Task: estimate the HSE06 result for NiBa2F6 in P-3m1.
Answer: theoretical smallest direct band-gap energy Eg,dir 6.60 eV